First-principles data

Task: estimate the DFT (PBEsol) result for V7Fe6 [R-3m].
Answer: minimum optical phonon frequency ω_min at the Γ point (imaginary modes negative) 118.6 1/cm

Task: estimate the DFT (r2SCAN) result for the (010) facet of Ti6CoCu5 [Cmm2] (6.5 Å thick).
Answer: E_surf 1.82 J/m2